Calculated properties

Compound & Symmetry & System & Functional & Remark & Result \\
\hline
zinc-blende CdS & F-43m, no. 216 & erbium substitutional on cadmium (Er_Cd) & r2SCAN with HSE06 band edges + a hydrogenic model with r2SCAN's band mass & this method missed its lab check; 4f levels left out & ε(+/0) − Ev 2.08 eV; Ec − ε(+/0) 0.03 eV \\
m-HfO₂ & - & hafnium–oxygen divacancy (V_Hf–V_O), charge -1, spin 1/2, on the O site with 3 Hf at a mean 2.08 Å, about C1 symmetry, nucleus: O with 4 Hf at 2.14 to 2.26 Å, 2.74 Å from the atom with the most spin & PBEsol on HSE06 geometries & this charge is never the stable one & isotropic part of the ¹⁷O hyperfine tensor -3.51 MHz; ¹⁷O anisotropic hfi parameter (A∥ − a)/2 -4.09 MHz; ¹⁷O quadrupole coupling constant -0.80 MHz; net spin within the atom's Voronoi cell 0.023 electrons \\